DFT results

Calculations on Sr2SnPbO6 (space group #25) (cell parameters taken from Sr2SnTiO6) with PW91 yield a calculated band gap of 0.54 eV.